{"formula": "tetragonal Ta4Nb3W", "sg": "No. 123", "xc": "DFT (PBEsol)", "computed band gap [eV]": 0.00}
{"formula": "tetragonal AgLaZnIn2", "sg": "No. 107", "xc": "DFT (r2SCAN)", "density [g/cm³]": 7.652, "mean distance to the nearest neighbour [Å]": 2.792, "lattice constant a [Å]": 4.485, "lattice constant c [Å]": 11.69, "mean distance from the Ag site to its first shell of neighbours [Å]": 2.506}